Computed values

hexagonal SrPt3Si2 (strontium platinum silicide) (space group #194) was studied in SevenNet-0 (machine-learned potential), where its stiffness matrix element C44 equals 21.36 GPa, its Poisson's ratio (Voigt–Reuss–Hill average) equals 0.407, its longitudinal sound velocity v_l (polycrystalline) equals 3.803 km s⁻¹, its isotropic aggregate V_S equals 1.503 km s⁻¹ and its elastic-constant Debye temperature T_D equals 190.3 K.

A neutral Ga vacancy (next to 5 Ga) in SrCuGa6 (space group P4/mmm) (32-atom cell) was studied in vdW-DF3-opt2, where its near-Fermi-level density of states (DOS, window half-width ≈ 0.4 eV) equals 0.306 states/eV per atom.

Scandium on the copper site in tetragonal Pt2CuAl intermetallic (space group #123) (1 out of 8) was studied in r2SCAN meta-GGA, where its length of lattice vector a equals 3.993 angstrom, its cell parameter along the c axis equals 3.520 angstrom, its mean distance between the dopant and its 12 nearest neighbours equals 2.778 angstrom and its ΔV/V (per-atom volumes) equals 2.023 %.

Within optB88-vdW, the (100) facet of monoclinic TaNi5 intermetallic (space group #12) (15.2-Å-thick slab) is found to have a near-Fermi-level density of states (DOS, window half-width ≈ 0.2 eV) of 0.873 states/eV per atom.

Within r2SCAN meta-GGA, Al substituting for Cu in B2 PdCu (space group Pm-3m) (1 in 16) is found to have a substitutional energy of -2.75 eV.

A sheet of Zr2SSe3 was studied in DFT (PBEsol), where its CBM depth below vacuum equals 5.26 eV.

Within r2SCAN meta-GGA, tellurium on the phosphorus site in pyrite-type PtP2 (1 out of 32) is found to have a calculated energy separation between the highest filled and lowest empty states of 0.000 eV.

tetragonal Nb3W2Mo intermetallic (space group #123) was studied in N12, where its atomic volume equals 16.5 Å3/atom.

Within HSE06 hybrid DFT, tellurium on the aluminum site in Rh2O3(II)-type Al2O3 (doped with 6.25% tellurium) is found to have a length of lattice vector a of 7.073 angstrom, a cell length b of 4.887 angstrom, a cell parameter along the c axis of 5.010 angstrom, a mean distance between the dopant and its 6 nearest neighbours of 2.230 angstrom and a ΔV/V (per-atom volumes) of 4.647 %.

The (001) surface of WCo8 (space group I4/mmm) (3.5 Å film) was studied in r2SCAN meta-GGA, where its near-Fermi-level density of states (DOS, window half-width ≈ 0.2 eV) equals 0.770 states/eV per atom, its near-E_F spin polarization equals -27.83 % and its largest local magnetic moment (spin contribution) equals 1.758 Bohr magnetons.

The (010) surface of MgHgSe2 (space group Cm) (10.7 Å film) was studied in HSE03, where its ionization energy equals 6.21 eV.

A neutral Cl vacancy in TlO3Cl (space group R3m) (35-atom cell) was studied in DFT-LDA, where its net spin magnetic moment per cell equals 1 Bohr magnetons.